Calculated properties

- triclinic MnSiAs2O6 in P-1, species: As2O3 O2: r²SCAN+U energy to give off solid As2O3 0.14 eV per formula unit of As₂O₃, mass that the first step gives off as As2O3 60.2 %, energy to give off O2 4.61 eV per molecule, mass that the first step gives off as O2 14.6 %